{"compound": "Be3K4O5", "space_group": "C2/c", "method": "an optimally tuned hybrid (PBE-based)", "calculated lowest direct band gap minus fundamental band gap from the optimally tuned hybrid [eV]": 0.06, "tuned short-range exact-exchange admixture [%]": 33.9, "second central moment of the Wannier function used in the tuning procedure [Å²]": 1.13}